DFT results

Crystal; Space group; Case; Functional; Remark; Substitution energy [eV]
LiAuP₂; No. 12; zinc dopant on a gold site (Zn_Au), substituted fraction x = 1/12; MACE-MPA-0 (machine-learned potential); -; 0.6
Ca₂Ir₃RhP₄; No. 21; sulfur dopant on a phosphorus site (S_P) (site 1 of 3), substituted fraction x = 1/12; MACE-MPA-0 (machine-learned potential); -; 0.6
HfFe₄Al; No. 216; vanadium dopant on a hafnium site, substituted fraction x = 1/4; PBEsol; doubtful; 1.0
WP₂ (tungsten diphosphide); No. 12; bismuth dopant on a tungsten site (Bi_W), substituted fraction x = 1/12; r²SCAN+SOC; doubtful: it includes the strain energy of another functional's geometry; 5.6
vacancy-ordered double perovskite Cs2TeBr6; Fm-3m; Se substituting for Br, 1 in 24; PBEsol+D3; -; 2.5
γ′-TaCo₃; -; indium dopant on a cobalt site (In_Co), substituted fraction x = 1/24; PET-OMat-S (machine-learned potential); -; 1.4
NbAs₂ (niobium diarsenide); No. 12; cobalt dopant on an arsenic site (Co_As) (8-fold site), substituted fraction x = 1/24; MACE-MPA-0 (machine-learned potential); -; 2.5
scheelite-type SrMoO4; I41/a; Ag substituting for Sr, 1 in 4; N12; -; 8.4